cubic CoFe7 [#225] by HSE12s → net spin moment 3.01 Bohr magnetons per atom
IrNi2Cu2 [Imm2] by SCAN+rVV10 → net spin moment 0.32 Bohr magnetons per atom
Cr2AgS4 [Fd-3m], spins up-up-down-down by r2SCAN → net spin moment 0.00 Bohr magnetons per atom
hexagonal Ni13Pd3 [#187] by HSE06 → net spin moment 0.80 Bohr magnetons per atom
MnCo4Al2Cd [Pmmm] by PBEsol → net spin moment 0.51 Bohr magnetons per atom
monoclinic Au5Mn2 [#12], FM spin arrangement by TPSS → net spin moment 1.25 Bohr magnetons per atom
FeCoGa [P3m1], on the lattice of FeCoAl by PBEsol → net spin moment 0.78 Bohr magnetons per atom
tetragonal CrIr6Mo [#123], -4.5% [100] uniaxial strain by MS-PBEl → net spin moment 0.25 Bohr magnetons per atom